Simulation summary

Calculations on a F dopant on an O site (F_O) in tetragonal barium yttrium tantalate (site multiplicity 8, Wyckoff letter h, frac. coords 0.24 0.29 0) with r2SCAN with HSE06 band edges (remark: further charges may be stable) yield an ε(+/0) − Ev of 4.88 eV and an Ec − ε(+/0) of 0.18 eV.
Calculations on Sb vacancy in Ga2SbP in I-42d with HSE06 (remark: further charges may be stable) yield an ε(3+/+) − Ev of 0.12 eV, an Ec − ε(3+/+) of 1.47 eV, an ε(+/-) − Ev of 0.81 eV, an Ec − ε(+/-) of 0.79 eV, an ε(-/3-) − Ev of 1.34 eV and an Ec − ε(-/3-) of 0.26 eV.
Calculations on a nitrogen–silicon divacancy (V_N–V_Si) in Si2N2O (disilicon dinitride oxide) in Cmc2_1, orthorhombic with HSE06 (remark: v_N–v_Si(-2) can rearrange into a lower defect; v_N–v_Si(-3) can rearrange into a lower defect; v_N–v_Si(-3) may not be converged; v_N–v_Si can rearrange into a lower defect) yield an ε(2-/3-) − Ev of 3.57 eV and an Ec − ε(2-/3-) of 3.04 eV.
With DD-RSH-CAM, we obtain for a vacancy on the N sublattice (V_N) in Li2CN2 (lithium carbodiimide) in I4/mmm, tetragonal an ε(+/0) − Ev of 5.32 eV, an Ec − ε(+/0) of 1.58 eV, an ε(0/-) − Ev of 6.25 eV and an Ec − ε(0/-) of 0.65 eV.